Computed values

hydrogenated amorphous silicon nitride (SiN:H) with 20% H (modelled as Si44N62H26), reaction Si-N + HF → Si-F + H-N of one molecule with one Si-N bond, at one 1.76 Å bond picked as typical, with the attacked Si bonded to 4 N, and the leaving N to 1 H and 2 Si at angles of 103° and 121° to the bond
functional: PBE0-D3(BJ) on r2SCAN+rVV10 geometries
remark: the glass is a bond-switching model
calculated band gap at Γ of the host cell before the molecule is added: 6.19 eV
calculated Γ-point electronic gap of the cell in the initial state (molecule in place, not yet reacted): 6.16 eV

organosilicate glass (SiCOH) with CH2 as a quarter of its bridges (modelled as Si32C16O48H32), reaction Si-C + H2 → Si-H + H-C of one molecule with one Si-C bond, at one 1.88 Å bond picked as typical, with the attacked Si bonded to 2 O and 2 C, and the leaving C to 2 H and 2 Si at angles of 107°, 108° and 118° to the bond
functional: PBE0-D3(BJ) on r2SCAN+rVV10 geometries
remark: the glass is a bond-switching model
calculated band gap at Γ of the host cell before the molecule is added: 7.13 eV
calculated Γ-point electronic gap of the cell in the initial state (molecule in place, not yet reacted): 7.18 eV
calculated Eg(Γ) at the transition state: 6.10 eV
calculated supercell band gap at Γ in the product state: 7.15 eV

amorphous Al3O3N network, reaction Al-O + H2O → Al-OH + H-O of one molecule with one Al-O bond, at one Al–O bond (1.85 Å) chosen for its low-lying transition state, where the attacked Al has 4 O and 1 N neighbors and the leaving O has 3 Al, at 132° and 139° to the bond
functional: PBE0-D3(BJ) on r2SCAN+rVV10 geometries
remark: a learned potential made the glass; a higher saddle may lie on the way
calculated Eg(Γ) at the transition state: 5.41 eV

a-SiBCN (8 at.% H, Si28B24N54C8H10 supercell), reaction Si-C + H2O → Si-OH + H-C of one molecule with one Si-C bond, for cleavage of one typical Si–C bond of length 2.01 Å, Si center bound to 2 N and 2 C, departing C bound to 4 Si, angles at C of 91°, 115° and 117° to the bond
functional: PBE0-D3(BJ) on r2SCAN+rVV10 geometries
remark: the glass is a bond-switching model; this glass's gap and easiest reactions may be those of defects
calculated band gap at Γ of the host cell before the molecule is added: 3.82 eV
calculated Γ-point electronic gap of the cell in the initial state (molecule in place, not yet reacted): 3.37 eV
calculated Eg(Γ) at the transition state: 3.35 eV
calculated supercell band gap at Γ in the product state: 3.83 eV

amorphous HfO2 network, reaction Hf-O + NH3 → Hf-NH2 + H-O of one molecule with one Hf-O bond, single 3.55 Å bond chosen for low ETS, 6 O around the attacked Hf and 3 Hf around the leaving O, whose other bonds make 85°, 95° and 126° with this one
functional: r2SCAN+rVV10
remark: a learned potential made the glass
calculated band gap at Γ of the host cell before the molecule is added: 4.53 eV
calculated Γ-point electronic gap of the cell in the initial state (molecule in place, not yet reacted): 4.55 eV

amorphous Y2Si2O7 network, reaction Y-O + HF → Y-F + H-O of one molecule with one Y-O bond, at one 2.26 Å bond picked for a low transition state and for a low product, with the attacked Y bonded to 8 O, and the leaving O to 1 Si and 2 Y at angles of 98° and 141° to the bond
functional: PBE0-D3(BJ) on r2SCAN+rVV10 geometries
remark: a learned potential made the glass; the molecule falls apart with no barrier; the attacked bond doesn't fully break
calculated supercell band gap at Γ in the product state: 6.86 eV

amorphous TiSi2O6 network, reaction Ti-O + H2O → Ti-OH + H-O of one molecule with one Ti-O bond, for a representative 1.81 Å bond between the Ti under attack (bound to 4 O) and the leaving-group O (bound to 1 Si and 1 Ti, bond angle 155°)
functional: PBE0-D3(BJ) on r2SCAN+rVV10 geometries
remark: a learned potential made the glass; the attacked bond doesn't fully break
calculated Eg(Γ) at the transition state: 5.88 eV
calculated supercell band gap at Γ in the product state: 5.78 eV

non-crystalline SiC hydrogenated to 42 at.% H (cell formula Si40C44H60), reaction Si-C + NH3 → Si-NH2 + H-C of one molecule with one Si-C bond, one representative site: d(Si–C) = 1.9 Å, attacked Si neighbors 4 C, leaving C neighbors 2 H + 2 Si, ∠Si–C–X = 106°, 108°, 109° from this bond
functional: PBE0-D3(BJ) on r2SCAN+rVV10 geometries
remark: the glass is a bond-switching model
calculated band gap at Γ of the host cell before the molecule is added: 4.47 eV
calculated Γ-point electronic gap of the cell in the initial state (molecule in place, not yet reacted): 4.46 eV
calculated Eg(Γ) at the transition state: 3.90 eV
calculated supercell band gap at Γ in the product state: 4.46 eV

amorphous SiCN:H dielectric whose H atomic fraction is 39% (represented by Si36N22C28H54), reaction Si-N + H2O → Si-OH + H-N of one molecule with one Si-N bond, one representative bond, d(Si–N) = 1.72 Å, forming ∠Si–N–Si = 120° and 127°, attacked Si bound to 4 N, leaving N to 3 Si
functional: PBE0-D3(BJ) on r2SCAN+rVV10 geometries
remark: the glass is a bond-switching model
calculated band gap at Γ of the host cell before the molecule is added: 5.49 eV
calculated Γ-point electronic gap of the cell in the initial state (molecule in place, not yet reacted): 5.55 eV

H-free amorphous silicon oxycarbide with 9 at.% C (Si42C10O64 model), reaction Si-O + HF → Si-F + H-O of one molecule with one Si-O bond, single typical site: bond length 1.6 Å, Si under attack with 3 O and 1 C neighbors, departing O with 2 Si neighbors and a bond angle of 131°
functional: PBE0-D3(BJ) on r2SCAN+rVV10 geometries
remark: the glass is a bond-switching model; the attacked bond doesn't fully break; a higher saddle may lie on the way
calculated Eg(Γ) at the transition state: 6.61 eV

amorphous Si2N2O, reaction Si-O + H2O → Si-OH + H-O of one molecule with one Si-O bond, at one 1.64 Å bond picked as typical, with the attacked Si bonded to 1 O and 3 N, and the leaving O to 2 Si at an angle of 114° to the bond
functional: r2SCAN+rVV10
remark: a learned potential made the glass
calculated band gap at Γ of the host cell before the molecule is added: 3.21 eV
calculated Γ-point electronic gap of the cell in the initial state (molecule in place, not yet reacted): 3.26 eV

amorphous Zr2Al2O7 network, reaction Zr-O + H2O → Zr-OH + H-O of one molecule with one Zr-O bond, one representative site: d(Zr–O) = 2.38 Å, attacked Zr neighbors 7 O, leaving O neighbors 1 Al + 3 Zr, ∠Zr–O–X = 87°, 90°, 129° from this bond
functional: PBE0-D3(BJ) on r2SCAN+rVV10 geometries
remark: a learned potential made the glass; the molecule splits at another bond first; the attacked bond doesn't fully break
calculated supercell band gap at Γ in the product state: 5.92 eV

amorphous Si3N4, reaction Si-N + H2 → Si-H + H-N of one molecule with one Si-N bond, at one 1.74 Å bond picked as typical, with the attacked Si bonded to 4 N, and the leaving N to 3 Si at angles of 109° and 130° to the bond
functional: PBE0-D3(BJ) on r2SCAN+rVV10 geometries
remark: a learned potential made the glass; the attacked bond doesn't fully break
calculated Eg(Γ) at the transition state: 4.95 eV
calculated supercell band gap at Γ in the product state: 4.95 eV

amorphous TiO2, reaction Ti-O + HF → Ti-F + H-O of one molecule with one Ti-O bond, at one 1.88 Å bond picked for a low transition state, with the attacked Ti bonded to 6 O, and the leaving O to 3 Ti at angles of 94° and 131° to the bond
functional: PBE0-D3(BJ) on r2SCAN+rVV10 geometries
remark: a learned potential made the glass
calculated band gap at Γ of the host cell before the molecule is added: 4.97 eV
calculated Γ-point electronic gap of the cell in the initial state (molecule in place, not yet reacted): 4.99 eV

amorphous Si36F8O68 representing fluorosilicate glass (SiOF) with 7 at.% F, reaction Si-F + HF → Si-F + HF of one molecule with one Si-F bond, at one 1.59 Å Si–F bond selected for a low product energy, attacked Si coordinated by 1 F and 3 O, leaving F by 1 Si
functional: r2SCAN+rVV10
remark: the glass is a bond-switching model
calculated band gap at Γ of the host cell before the molecule is added: 6.45 eV
calculated Γ-point electronic gap of the cell in the initial state (molecule in place, not yet reacted): 6.45 eV
calculated Eg(Γ) at the transition state: 6.40 eV
calculated supercell band gap at Γ in the product state: 6.45 eV

hydrogenated amorphous Si network (H12Si108) in which 10% of the atoms are H, reaction Si-Si + HF → Si-F + H-Si of one molecule with one Si-Si bond, at one 2.43 Å bond picked for a low product, with the attacked Si bonded to 4 Si, and the leaving Si to 4 Si at angles of 62°, 91° and 119° to the bond
functional: PBE0-D3(BJ) on r2SCAN+rVV10 geometries
remark: a learned potential made the glass
calculated band gap at Γ of the host cell before the molecule is added: 2.23 eV
calculated Γ-point electronic gap of the cell in the initial state (molecule in place, not yet reacted): 2.23 eV
calculated supercell band gap at Γ in the product state: 2.23 eV

Si27C18O45H54 model of porous organosilicate glass (SiCOH) with two methyls for every three silicon atoms, reaction Si-O + HF → Si-F + H-O of one molecule with one Si-O bond, scissile bond 1.63 Å, one site picked for low product energy, Si reaction center bound to 3 O and 1 C, departing O bound to 2 Si at 138° from the scissile bond
functional: PBE0-D3(BJ) on r2SCAN+rVV10 geometries
remark: the glass is a bond-switching model; the highest of 2 saddles
calculated Eg(Γ) at the transition state: 7.87 eV

borophosphosilicate glass with three B and two P to 14 Si (modelled as Si28B6P4O75), reaction B-O + HF → B-F + H-O of one molecule with one B-O bond, at one 1.35 Å bond picked for a low product, with the attacked B bonded to 3 O, and the leaving O to 1 B and 1 Si at an angle of 134° to the bond
functional: PBE0-D3(BJ) on r2SCAN+rVV10 geometries
remark: the glass is a bond-switching model; the attacked bond doesn't fully break
calculated Eg(Γ) at the transition state: 7.82 eV
calculated supercell band gap at Γ in the product state: 7.82 eV

amorphous HfSiO4, reaction Si-O + H2 → Si-H + H-O of one molecule with one Si-O bond, at one 1.65 Å bond picked as typical, with the attacked Si bonded to 4 O, and the leaving O to 1 Si and 2 Hf at angles of 95° and 127° to the bond
functional: PBE0-D3(BJ) on r2SCAN+rVV10 geometries
remark: a learned potential made the glass
calculated band gap at Γ of the host cell before the molecule is added: 6.71 eV
calculated Γ-point electronic gap of the cell in the initial state (molecule in place, not yet reacted): 6.73 eV
calculated supercell band gap at Γ in the product state: 6.61 eV

amorphous InGaZnO4 network, reaction In-O + H2O → In-OH + H-O of one molecule with one In-O bond, one typical site with d(In–O) = 2.19 Å, CN(attacked In) = 6 O, CN(leaving O) = 4 In, ∠In–O–In = 108°, 112° and 139° to this bond
functional: PBE0-D3(BJ) on r2SCAN+rVV10 geometries
remark: a learned potential made the glass; the attacked bond doesn't fully break
calculated Eg(Γ) at the transition state: 3.46 eV
calculated supercell band gap at Γ in the product state: 3.49 eV

amorphous HfAl2O5, reaction Al-O + HF → Al-F + H-O of one molecule with one Al-O bond, at one 1.8 Å bond picked for a low transition state, with the attacked Al bonded to 4 O, and the leaving O to 3 Al at angles of 120° and 131° to the bond
functional: r2SCAN+rVV10
remark: a learned potential made the glass; the molecule falls apart with no barrier
calculated supercell band gap at Γ in the product state: 4.81 eV

regular-density glassy SiO2 (structure created by bond switching), reaction Si-O + H2O → Si-OH + H-O of one molecule with one Si-O bond, attack at the Si of one SiO4 unit, 1.61 Å bond taken as typical, leaving O shared by 2 Si with a bridging angle of 166°
functional: PBE0-D3(BJ) on r2SCAN+rVV10 geometries
remark: the glass is a bond-switching model; the attacked bond doesn't fully break
calculated supercell band gap at Γ in the product state: 8.06 eV

amorphous SiO2 with one OH group to six Si (modelled as Si36O75H6), reaction Si-O + HF → Si-F + H-O of one molecule with one Si-O bond, at one 1.62 Å bond picked as typical, with the attacked Si bonded to 4 O, and the leaving O to 2 Si at an angle of 131° to the bond
functional: PBE0-D3(BJ) on r2SCAN+rVV10 geometries
remark: the glass is a bond-switching model; the attacked bond doesn't fully break
calculated Eg(Γ) at the transition state: 8.02 eV
calculated supercell band gap at Γ in the product state: 8.06 eV

amorphous AlN, reaction Al-N + HCl → Al-Cl + H-N of one molecule with one Al-N bond, at one 1.89 Å bond picked as typical, with the attacked Al bonded to 4 N, and the leaving N to 4 Al at angles of 100°, 121° and 122° to the bond
functional: PBE0-D3(BJ) on r2SCAN+rVV10 geometries
remark: a learned potential made the glass; the molecule falls apart with no barrier; the attacked bond doesn't fully break
calculated supercell band gap at Γ in the product state: 4.04 eV